Relaxed structures from a DFT study of interstitial O near the interface of amorphous Al2O3 on β-Ga2O3(-201)

They can include metastable forms and reference structures, such as a clean host or a free molecule. Learned potentials proposed many of the starting structures, and made any amorphous part.

A periodic cell (Al48Ga60O163, charge +2, net moment 2 μB), relaxed in r2SCAN:
271
Lattice="10.5862 0 0 0.3246 10.5813 0 0 0 25.3893" pbc="T T T"
Al 0.454 9.922 0.013
Ga 5.963 8.67 0.121
Ga 3.679 6.646 0.205
Ga 9.881 2.238 0.329
Ga 7.818 0.134 0.405
Ga 1.7 4.21 0.45
O 3.385 4.844 0.806
O 5.445 6.93 0.771
O 7.612 9.057 1.009
O 0.99 2.643 1.069
O 6.211 4.012 1.146
O 0.407 5.487 1.053
O 8.397 6.115 1.137
O 4.765 9.944 1.085
O 9.589 0.454 1.152
O 6.658 1.431 1.243
O 3.885 1.902 1.227
O 2.607 7.683 1.258
O 10.493 8.474 1.277
O 1.847 10.415 1.293
O 8.814 3.376 1.371
Ga 6.467 5.867 1.992
Ga 4.351 3.752 2.073
Ga 3.215 9.26 2.143
Ga 2.085 1.584 2.219
Ga 1.049 7.165 2.218
Ga 8.705 8.002 2.155
Ga 5.068 0.787 2.404
Ga 7.28 2.889 2.463
Ga 9.399 4.922 2.451
Ga 10.855 10.096 2.606
O 4.956 5.292 3.117
O 7.136 7.337 3.122
O 2.775 3.193 3.15
O 9.921 6.687 3.222
O 3.32 0.366 3.278
O 5.518 2.514 3.316
O 7.689 4.62 3.338
O 2.084 6.014 3.414
O 4.29 8.17 3.389
O 1.496 8.809 3.381
O 9.274 9.428 3.421
O 0.643 1.053 3.478
O 6.465 10.242 3.471
O 8.346 1.759 3.569
O 10.537 3.911 3.554
Ga 3.798 6.476 3.934
Ga 5.998 8.518 3.954
Ga 7.808 0.09 4.095
Ga 10.028 2.246 4.133
Ga 1.675 4.34 4.058
Ga 3.198 0.504 5.131
Ga 9.81 6.826 5.084
Ga 5.396 2.639 5.171
Ga 7.591 4.738 5.181
Ga 1.41 8.924 5.217
O 4.907 0.944 5.67
O 7.098 3.059 5.731
O 9.291 5.176 5.722
O 0.881 7.255 5.735
O 3.088 9.409 5.727
O 5.886 8.678 5.84
O 7.72 0.239 5.94
O 4.25 3.818 5.947
O 1.518 4.464 5.926
O 6.43 5.916 5.934
O 3.692 6.583 5.853
O 8.656 8.004 5.861
O 2.084 1.691 5.97
O 9.897 2.366 5.986
O 10.839 10.146 5.97
Ga 4.876 5.356 6.946
Ga 1.931 6.208 6.94
Ga 7.1 7.441 6.862
Ga 4.116 8.305 6.893
Ga 9.28 9.54 6.884
Ga 6.281 10.447 6.854
Ga 0.531 1.114 6.991
Ga 8.152 2.011 6.97
Ga 2.707 3.226 6.969
Ga 10.318 4.117 6.972
O 7.539 9.149 7.821
O 6.562 1.442 7.92
O 4.725 9.872 7.892
O 9.322 0.759 7.993
O 0.941 2.881 7.987
O 8.755 3.553 8.016
O 3.132 5.006 7.978
O 0.391 5.623 8.004
O 5.304 7.121 7.96
O 2.549 7.759 7.959
O 1.566 0.051 8.237
O 3.749 2.167 8.221
O 5.912 4.304 8.229
O 8.109 6.426 8.215
O 10.271 8.508 8.219
Ga 3.275 0.476 8.759
Ga 5.433 2.623 8.788
Ga 7.601 4.755 8.796
Ga 9.826 6.806 8.774
Ga 1.393 8.943 8.763
Ga 7.604 9.115 9.63
O 6.204 10.555 9.646
Ga 9.171 0.947 9.841
Ga 0.797 3.055 9.836
Ga 2.983 5.16 9.837
Ga 5.151 7.293 9.818
O 0.288 1.377 10.401
O 2.497 3.478 10.396
O 4.667 5.621 10.421
O 6.854 7.689 10.425
O 9.05 9.829 10.42
O 3.172 0.63 10.641
O 10.224 4.258 10.615
O 1.824 6.348 10.644
O 9.665 7.006 10.649
O 1.266 9.102 10.637
O 8.017 2.119 10.679
O 5.312 2.741 10.671
O 7.472 4.898 10.678
O 4.019 8.478 10.655
O 6.295 10.487 11.003
Ga 1.323 0.304 11.611
Ga 8.697 3.687 11.648
Ga 3.527 2.434 11.656
Ga 5.687 4.587 11.692
Ga 0.266 5.777 11.678
Ga 7.898 6.635 11.722
Ga 2.446 7.863 11.652
Ga 10.099 8.742 11.675
Ga 4.506 9.99 11.807
Ga 6.498 1.704 11.85
O 1.976 1.822 12.622
O 10.698 10.302 12.628
O 4.132 3.985 12.65
O 6.322 6.098 12.703
O 8.523 8.196 12.656
O 2.835 9.631 12.715
O 4.712 1.215 12.778
O 9.711 2.609 12.846
O 6.922 3.357 12.788
O 1.3 4.695 12.849
O 9.123 5.429 12.774
O 0.689 7.545 12.782
O 7.512 0.493 12.91
O 5.653 8.937 12.902
O 3.456 6.863 12.951
Ga 9.234 0.925 13.363
Ga 0.826 3.02 13.396
Ga 7.367 9.366 13.419
Ga 2.965 5.165 13.46
Ga 5.151 7.271 13.492
Al 2.786 9.759 14.487
Al 4.659 1.25 14.572
Al 6.882 3.427 14.594
Al 9.142 5.512 14.604
Al 0.573 7.652 14.602
O 6.292 1.796 15.029
O 4.446 10.191 14.984
O 8.548 3.897 15.102
O 0.192 5.989 15.12
O 1.288 0.278 15.169
O 9.093 0.998 15.201
O 0.737 2.943 15.227
O 5.657 4.573 15.245
O 2.17 8.251 15.174
O 2.879 5.072 15.269
O 8.014 6.699 15.319
O 5.325 7.394 15.331
O 7.27 9.511 15.266
O 3.518 2.348 15.379
O 9.998 8.771 15.396
Al 1.857 1.756 16.026
Al 6.436 6.115 15.966
Al 7.336 0.692 16.09
Al 4.064 3.932 16.117
Al 9.647 2.756 16.23
Al 5.574 9.066 16.177
Al 10.519 10.368 16.171
Al 1.363 5.169 16.447
Al 8.474 8.292 16.418
Al 2.355 8.312 16.977
O 5.69 0.134 17.113
O 0.114 1.395 17.141
O 7.972 2.256 17.081
O 10.488 4.191 17.201
O 8.736 10.2 17.24
O 6.749 8.066 17.337
O 3.959 9.064 17.27
O 2.663 4.183 17.433
O 6.947 5.251 17.411
O 1.514 6.789 17.354
O 1.05 9.466 17.463
O 2.623 1.054 17.554
O 5.111 3.5 17.699
O 9.318 7.202 17.704
Al 4.107 0.151 17.924
Al 6.987 3.414 18.112
Al 1.104 0.444 18.269
Al 8.231 5.941 18.377
Al 7.705 0.478 18.748
Al 3.814 4.112 18.737
Al 0.331 7.43 18.68
Al 10.224 4.113 18.932
O 8.471 4.247 19.002
Al 6.607 8.242 19.115
O 6.652 1.892 19.207
O 10.684 5.77 19.564
O 2.064 7.92 19.632
O 4.362 0.446 19.672
O 4.152 5.568 19.661
O 7.486 6.801 19.728
O 4.904 8.334 19.709
O 7.538 9.61 19.709
O 1.072 0.191 19.945
O 9.118 0.725 19.865
O 0.462 2.884 19.882
O 10.252 8.631 19.91
O 3.476 2.936 20.011
Al 3.578 7.178 20.119
Al 5.199 2.069 20.292
Al 1.941 3.092 20.838
Al 4.411 9.709 20.797
Al 1.204 9.096 20.883
Al 8.992 9.543 20.935
Al 10.568 1.306 20.962
O 5.805 3.719 20.956
Al 5.009 5.297 21.334
Al 0.311 5.824 21.315
Al 7.965 6.472 21.405
O 1.655 4.675 21.68
O 9.229 5.231 21.836
O 4.062 6.864 21.8
O 2.894 9.447 21.752
O 8.626 8.011 21.949
O 10.565 10.244 21.905
O 5.378 1.474 21.979
O 1.56 1.826 21.959
O 0.869 7.356 21.983
O 6.383 6.232 22.071
O 5.537 9.31 22.082
O 9.464 2.196 22.195
O 8.121 10.57 22.273
Al 6.141 0.07 22.746
Al 5.598 3.135 22.767
O 4.278 4.4 22.754
Al 5.465 7.634 22.83
Al 8.876 3.73 22.887
Al 9.231 0.636 23.222
Al 2.646 4.759 23.181
O 7.187 3.698 23.482
Al 3.099 9.408 23.554
Al 1.741 1.713 23.693
Al 0.974 7.369 23.73
Al 8.613 8.239 23.717
O 6.9 7.939 23.991
O 3.057 0.526 24.094
O 2.062 3.399 24.148
O 2.191 6.14 24.199
O 9.868 7.006 24.231
O 4.258 8.157 24.181
O 1.514 8.955 24.237
O 0.225 1.018 24.332
O 5.271 2.411 24.404
O 9.765 4.111 24.382
O 9.396 9.707 24.375
O 6.208 10.489 24.496
O 8.256 1.649 24.644
Al 4.494 0.962 25.141
Al 6.822 2.87 25.142
Al 9.591 5.615 25.283

A periodic cell (Al48Ga60O163), relaxed in r2SCAN:
271
Lattice="10.5862 0 0 0.3246 10.5813 0 0 0 25.3893" pbc="T T T"
Al 0.464 9.917 0.009
Ga 5.974 8.66 0.115
Ga 3.693 6.63 0.2
Ga 9.882 2.235 0.33
Ga 7.831 0.126 0.401
Ga 1.698 4.213 0.431
O 3.387 4.831 0.81
O 5.459 6.916 0.773
O 0.411 5.497 1.048
O 7.613 9.055 1.017
O 0.99 2.648 1.068
O 6.208 4.002 1.146
O 8.399 6.119 1.141
O 4.77 9.926 1.083
O 9.596 0.448 1.162
O 6.654 1.415 1.243
O 3.882 1.887 1.218
O 2.622 7.666 1.257
O 10.503 8.47 1.278
O 1.857 10.403 1.283
O 8.812 3.372 1.381
Ga 6.464 5.859 2.014
Ga 4.348 3.737 2.076
Ga 3.224 9.245 2.142
Ga 2.09 1.571 2.199
Ga 1.055 7.154 2.212
Ga 8.704 7.995 2.151
Ga 5.074 0.767 2.399
Ga 7.271 2.883 2.466
Ga 9.388 4.928 2.457
Ga 10.861 10.077 2.603
O 2.775 3.179 3.149
O 4.95 5.281 3.124
O 7.137 7.334 3.141
O 9.916 6.699 3.222
O 3.32 0.349 3.265
O 5.503 2.5 3.308
O 7.675 4.625 3.333
O 2.09 6.003 3.41
O 4.301 8.155 3.401
O 1.516 8.795 3.368
O 9.279 9.406 3.425
O 0.653 1.042 3.457
O 8.345 1.732 3.539
O 10.546 3.905 3.521
O 6.465 10.218 3.469
Ga 3.798 6.467 3.955
Ga 6 8.504 3.999
Ga 7.808 0.07 4.092
Ga 10.026 2.238 4.083
Ga 1.675 4.331 4.052
Ga 3.195 0.492 5.118
Ga 9.775 6.875 5.09
Ga 5.376 2.62 5.175
Ga 7.581 4.757 5.192
Ga 1.425 8.903 5.206
O 4.897 0.917 5.648
O 9.302 5.197 5.649
O 7.09 3.052 5.652
O 0.872 7.243 5.716
O 3.094 9.401 5.729
O 7.706 0.212 5.924
O 9.911 2.36 5.921
O 1.516 4.461 5.919
O 3.685 6.577 5.863
O 8.619 8.014 5.938
O 5.879 8.677 5.885
O 10.834 10.115 5.904
O 2.096 1.696 5.955
O 4.242 3.813 5.951
O 6.429 5.933 5.955
Ga 0.528 1.099 6.905
Ga 8.118 2.005 6.902
Ga 10.325 4.136 6.912
Ga 1.919 6.21 6.945
Ga 4.115 8.324 6.931
Ga 9.261 9.555 6.909
Ga 6.255 10.44 6.904
Ga 2.703 3.226 6.995
Ga 4.884 5.342 6.962
Ga 7.073 7.455 6.978
O 9.372 0.712 7.845
O 6.507 1.43 7.828
O 8.729 3.614 7.808
O 2.54 7.759 7.948
O 0.915 2.889 7.977
O 3.12 5.006 7.984
O 0.361 5.646 7.989
O 5.287 7.102 7.973
O 7.467 9.223 7.97
O 4.723 9.871 7.967
O 1.543 0.053 8.202
O 3.753 2.179 8.233
O 5.923 4.282 8.237
O 8.088 6.385 8.241
O 10.276 8.515 8.205
Ga 3.246 0.494 8.75
Ga 5.471 2.587 8.807
Ga 7.629 4.681 8.823
Ga 9.784 6.835 8.778
Ga 1.394 8.943 8.753
Ga 9.29 0.82 9.674
O 8.013 2.195 9.69
Ga 0.736 3.079 9.834
Ga 2.975 5.156 9.85
Ga 5.164 7.253 9.836
Ga 7.315 9.414 9.826
O 0.274 1.382 10.4
O 2.447 3.484 10.393
O 4.663 5.591 10.434
O 6.844 7.729 10.406
O 9.011 9.849 10.404
O 5.842 0.029 10.636
O 3.104 0.645 10.622
O 1.818 6.356 10.645
O 3.986 8.443 10.602
O 1.235 9.108 10.618
O 5.299 2.767 10.682
O 10.173 4.257 10.662
O 7.471 4.89 10.699
O 9.655 7.007 10.655
O 8.047 2.108 11.134
Ga 1.329 0.301 11.62
Ga 3.49 2.44 11.642
Ga 4.609 9.976 11.612
Ga 5.682 4.548 11.73
Ga 0.261 5.795 11.674
Ga 7.858 6.676 11.68
Ga 2.435 7.888 11.654
Ga 10.064 8.761 11.652
Ga 6.348 1.525 11.816
Ga 8.662 3.798 11.855
O 1.958 1.829 12.629
O 8.507 8.201 12.649
O 10.673 10.317 12.616
O 4.085 3.981 12.654
O 6.298 6.119 12.684
O 2.85 9.626 12.662
O 4.673 1.197 12.759
O 9.093 5.468 12.814
O 0.666 7.557 12.775
O 5.65 8.937 12.843
O 7.459 0.457 12.946
O 6.855 3.394 12.857
O 1.276 4.709 12.86
O 3.435 6.87 12.948
O 9.708 2.64 12.952
Ga 9.187 0.933 13.348
Ga 0.835 3.028 13.431
Ga 7.341 9.34 13.446
Ga 2.944 5.178 13.466
Ga 5.131 7.293 13.475
Al 2.766 9.756 14.435
Al 4.634 1.235 14.566
Al 6.836 3.436 14.632
Al 9.105 5.529 14.643
Al 0.541 7.66 14.595
O 4.418 10.173 14.957
O 1.274 0.278 15.141
O 6.254 1.796 15.051
O 8.513 3.914 15.128
O 10.749 5.998 15.125
O 9.066 1.001 15.198
O 2.141 8.258 15.155
O 0.743 2.961 15.259
O 5.615 4.595 15.266
O 2.848 5.071 15.273
O 7.976 6.714 15.335
O 5.291 7.406 15.319
O 7.234 9.493 15.282
O 3.495 2.339 15.38
O 9.963 8.773 15.39
Al 1.834 1.735 16.035
Al 6.398 6.139 15.99
Al 7.289 0.688 16.123
Al 4.033 3.93 16.121
Al 9.62 2.749 16.227
Al 5.529 9.071 16.175
Al 10.483 10.372 16.168
Al 1.333 5.163 16.449
Al 8.442 8.31 16.436
Al 2.318 8.32 16.963
O 5.619 0.129 17.076
O 0.091 1.389 17.132
O 7.956 2.263 17.082
O 10.453 4.194 17.201
O 8.7 10.201 17.24
O 1.485 6.792 17.342
O 6.71 8.051 17.338
O 3.923 9.056 17.269
O 2.634 4.192 17.445
O 6.923 5.248 17.418
O 1.017 9.47 17.445
O 2.584 1.044 17.562
O 5.079 3.509 17.684
O 9.294 7.196 17.707
Al 4.068 0.144 17.931
Al 6.957 3.403 18.116
Al 1.052 0.43 18.293
Al 8.212 5.933 18.378
Al 3.797 4.109 18.738
Al 0.315 7.414 18.691
Al 7.779 0.53 18.823
Al 10.203 4.093 18.932
O 8.451 4.243 19.009
Al 6.61 8.256 19.117
O 6.612 1.9 19.179
O 10.689 5.739 19.558
O 2.09 7.895 19.622
O 4.351 0.436 19.676
O 4.166 5.556 19.665
O 7.473 6.798 19.727
O 4.909 8.331 19.713
O 7.532 9.619 19.703
O 9.14 0.674 19.881
O 0.457 2.857 19.856
O 10.29 8.575 19.921
O 1.162 0.157 19.958
O 3.476 2.929 20.01
Al 3.595 7.168 20.119
Al 5.2 2.054 20.282
Al 1.928 3.052 20.823
Al 4.403 9.701 20.799
Al 10.521 1.257 20.901
Al 1.221 9.089 20.851
Al 9.047 9.59 20.863
O 5.808 3.709 20.965
Al 5.024 5.288 21.338
Al 0.32 5.81 21.305
Al 7.982 6.481 21.396
O 1.657 4.645 21.667
O 9.236 5.224 21.835
O 4.082 6.85 21.802
O 2.907 9.409 21.767
O 8.64 8.018 21.922
O 10.594 10.224 21.917
O 5.39 1.462 21.976
O 1.566 1.804 21.953
O 0.903 7.312 21.995
O 6.403 6.222 22.076
O 5.539 9.302 22.082
O 9.492 2.193 22.226
O 8.139 10.541 22.303
Al 6.158 0.055 22.738
Al 5.608 3.123 22.76
O 4.29 4.396 22.765
Al 5.482 7.627 22.823
Al 8.891 3.718 22.887
Al 9.256 0.63 23.206
Al 2.647 4.739 23.164
O 7.196 3.689 23.485
Al 3.106 9.388 23.555
Al 1.741 1.696 23.674
Al 0.982 7.351 23.729
Al 8.627 8.267 23.672
O 6.918 7.942 23.986
O 3.061 0.51 24.092
O 2.067 3.383 24.142
O 2.196 6.112 24.206
O 9.868 7.018 24.228
O 4.271 8.136 24.185
O 1.527 8.933 24.249
O 0.238 1.006 24.346
O 5.276 2.403 24.402
O 9.765 4.122 24.392
O 9.411 9.708 24.389
O 6.209 10.48 24.492
O 8.263 1.651 24.661
Al 4.497 0.952 25.131
Al 6.827 2.862 25.14
Al 9.591 5.631 25.28

A periodic cell (Al48Ga60O163, charge -2), relaxed in r2SCAN:
271
Lattice="10.5862 0 0 0.3246 10.5813 0 0 0 25.3893" pbc="T T T"
Al 0.455 9.908 0.004
Ga 5.97 8.655 0.117
Ga 3.693 6.607 0.23
Ga 9.869 2.22 0.34
Ga 7.808 0.128 0.402
Ga 1.711 4.197 0.461
O 3.397 4.815 0.831
O 5.463 6.906 0.763
O 0.42 5.484 1.044
O 7.636 9.028 0.974
O 9.585 0.434 1.149
O 0.982 2.63 1.056
O 8.409 6.109 1.128
O 4.772 9.931 1.066
O 6.654 1.432 1.236
O 6.195 4.006 1.177
O 2.615 7.667 1.248
O 3.898 1.89 1.25
O 10.503 8.456 1.256
O 1.836 10.397 1.263
O 8.777 3.365 1.355
Ga 6.462 5.843 2.022
Ga 8.71 7.985 2.141
Ga 3.221 9.251 2.124
Ga 2.078 1.57 2.201
Ga 4.364 3.725 2.152
Ga 1.051 7.162 2.229
Ga 5.063 0.804 2.493
Ga 7.258 2.869 2.524
Ga 9.385 4.916 2.458
Ga 10.858 10.084 2.599
O 2.753 3.18 3.143
O 4.942 5.302 3.132
O 7.14 7.324 3.118
O 3.265 0.327 3.219
O 9.916 6.694 3.216
O 7.681 4.632 3.329
O 5.537 2.494 3.395
O 2.091 6 3.4
O 4.299 8.153 3.374
O 1.497 8.796 3.367
O 9.293 9.385 3.413
O 6.533 10.165 3.357
O 0.646 1.044 3.461
O 8.384 1.697 3.517
O 10.545 3.885 3.506
Ga 3.789 6.478 3.973
Ga 6 8.502 3.968
Ga 7.828 0.05 4.106
Ga 1.665 4.333 4.066
Ga 10.027 2.232 4.154
Ga 3.111 0.475 5.084
Ga 9.769 6.893 5.096
Ga 7.609 4.761 5.199
Ga 1.372 8.922 5.219
O 4.874 0.717 5.348
Ga 5.509 2.456 5.462
O 9.331 5.21 5.638
O 7.264 3.048 5.65
O 0.876 7.242 5.699
O 3.062 9.368 5.696
O 5.862 8.62 5.849
O 7.68 0.139 5.913
O 1.561 4.474 5.922
O 3.687 6.561 5.869
O 10.81 10.151 5.929
O 2.116 1.688 5.999
O 9.989 2.41 5.965
O 4.302 3.749 5.988
O 6.44 5.921 5.96
O 8.619 8.018 5.957
Ga 6.198 10.378 6.769
Ga 10.377 4.15 6.904
Ga 4.082 8.315 6.933
Ga 0.497 1.139 6.977
Ga 2.757 3.209 7.039
Ga 4.905 5.309 6.979
Ga 1.932 6.22 6.951
Ga 7.07 7.451 6.976
Ga 9.23 9.61 6.951
O 6.08 1.608 7.247
Ga 8.026 2.086 7.212
O 9.345 0.764 7.919
O 8.859 3.711 7.911
O 2.515 7.781 7.949
O 4.692 9.88 7.91
O 0.982 2.919 7.995
O 3.138 5.022 7.996
O 0.387 5.677 7.982
O 5.277 7.109 7.975
O 7.415 9.257 7.96
O 1.557 0.066 8.197
O 10.26 8.526 8.192
O 3.774 2.218 8.348
O 5.941 4.288 8.253
O 8.077 6.415 8.257
Ga 3.258 0.515 8.745
Ga 1.362 8.982 8.75
Ga 5.613 2.524 8.842
Ga 7.634 4.7 8.844
Ga 9.787 6.843 8.766
O 7.466 2.033 9.122
Ga 8.972 1.066 9.817
Ga 0.76 3.06 9.845
Ga 5.158 7.248 9.842
Ga 7.307 9.391 9.822
Ga 2.986 5.147 9.861
O 0.2 1.39 10.345
O 2.452 3.498 10.446
O 6.841 7.707 10.418
O 8.982 9.87 10.373
O 4.67 5.588 10.459
O 5.825 0.015 10.621
O 3.08 0.64 10.621
O 1.827 6.359 10.649
O 9.659 7.009 10.645
O 3.986 8.448 10.603
O 1.22 9.117 10.615
O 5.311 2.764 10.738
O 10.202 4.25 10.679
O 7.497 4.855 10.719
O 8.303 1.897 11.391
Ga 1.27 0.337 11.573
Ga 3.523 2.426 11.649
Ga 2.424 7.906 11.646
Ga 10.036 8.809 11.617
Ga 4.597 9.996 11.625
Ga 5.698 4.521 11.738
Ga 0.263 5.799 11.676
Ga 7.877 6.646 11.683
Ga 6.447 1.511 11.752
Ga 8.702 3.72 11.835
O 1.96 1.83 12.623
O 8.51 8.189 12.642
O 10.626 10.368 12.599
O 4.68 1.181 12.749
O 4.105 3.974 12.697
O 6.309 6.103 12.698
O 2.831 9.635 12.653
O 9.1 5.47 12.811
O 0.661 7.576 12.762
O 5.633 8.921 12.847
O 6.882 3.391 12.858
O 1.3 4.743 12.881
O 3.431 6.886 12.953
O 7.338 0.429 13.064
O 9.755 2.777 13.124
Ga 9.085 1.054 13.165
Ga 0.904 3.053 13.464
Ga 2.969 5.192 13.466
Ga 5.133 7.278 13.465
Ga 7.329 9.291 13.453
Al 2.771 9.761 14.415
Al 4.655 1.23 14.543
Al 6.836 3.442 14.621
Al 9.106 5.517 14.629
Al 0.54 7.655 14.568
O 4.421 10.174 14.964
O 1.288 0.285 15.141
O 9.06 1.027 15.143
O 6.249 1.819 15.092
O 10.749 5.995 15.125
O 2.139 8.261 15.139
O 8.487 3.929 15.185
O 0.815 3.009 15.307
O 5.62 4.599 15.271
O 2.868 5.081 15.282
O 7.985 6.711 15.338
O 5.293 7.399 15.319
O 7.234 9.46 15.296
O 3.518 2.33 15.383
O 9.97 8.768 15.372
Al 1.863 1.735 16.041
Al 6.406 6.139 15.989
Al 7.333 0.678 16.069
Al 4.045 3.928 16.113
Al 10.493 10.39 16.091
Al 9.623 2.733 16.205
Al 5.535 9.065 16.172
Al 1.331 5.132 16.428
Al 8.452 8.315 16.423
Al 2.317 8.308 16.937
O 5.628 0.106 17.094
O 0.093 1.378 17.113
O 7.978 2.221 17.129
O 10.442 4.192 17.209
O 8.716 10.191 17.209
O 1.496 6.778 17.341
O 6.713 8.03 17.341
O 3.92 9.041 17.27
O 2.636 4.176 17.446
O 6.92 5.246 17.424
O 1.016 9.451 17.427
O 2.586 1.03 17.568
O 5.084 3.51 17.688
O 9.3 7.197 17.706
Al 4.072 0.131 17.932
Al 6.962 3.401 18.115
Al 1.04 0.406 18.271
Al 8.211 5.941 18.372
Al 3.798 4.108 18.734
Al 0.322 7.419 18.676
Al 7.79 0.563 18.77
Al 10.2 4.1 18.933
O 8.449 4.254 19.02
Al 6.62 8.27 19.108
O 6.608 1.914 19.193
O 10.696 5.744 19.561
O 2.097 7.898 19.632
O 4.35 0.441 19.681
O 4.169 5.554 19.667
O 7.48 6.811 19.725
O 4.918 8.337 19.713
O 7.544 9.639 19.674
O 1.161 0.163 19.944
O 9.144 0.688 19.855
O 0.457 2.869 19.866
O 10.295 8.58 19.914
O 3.479 2.937 20.018
Al 3.604 7.171 20.113
Al 5.203 2.06 20.294
Al 1.93 3.056 20.83
Al 1.223 9.097 20.847
Al 9.044 9.609 20.841
Al 4.407 9.706 20.802
Al 10.518 1.265 20.888
O 5.809 3.711 20.988
Al 5.025 5.288 21.347
Al 0.322 5.813 21.308
Al 7.985 6.49 21.393
O 1.659 4.647 21.678
O 9.235 5.23 21.834
O 4.088 6.856 21.797
O 2.912 9.421 21.772
O 8.641 8.028 21.919
O 10.593 10.235 21.899
O 5.384 1.468 21.989
O 1.574 1.806 21.959
O 0.904 7.314 21.998
O 6.405 6.227 22.07
O 5.55 9.309 22.078
O 9.49 2.2 22.216
O 8.14 10.559 22.282
Al 6.165 0.063 22.741
Al 5.611 3.125 22.789
O 4.292 4.404 22.781
Al 5.485 7.634 22.823
Al 8.888 3.719 22.893
Al 9.257 0.633 23.203
Al 2.647 4.737 23.18
O 7.198 3.696 23.508
Al 3.115 9.399 23.564
Al 1.749 1.694 23.684
Al 0.991 7.351 23.732
Al 8.63 8.259 23.675
O 6.919 7.937 23.977
O 3.077 0.517 24.107
O 2.073 3.381 24.154
O 2.208 6.117 24.208
O 9.876 7.009 24.22
O 4.28 8.148 24.177
O 1.531 8.937 24.239
O 0.239 1.003 24.336
O 5.287 2.399 24.424
O 9.776 4.124 24.38
O 9.421 9.703 24.364
O 6.233 10.481 24.494
O 8.267 1.64 24.647
Al 4.521 0.941 25.178
Al 6.836 2.862 25.187
Al 9.605 5.623 25.28
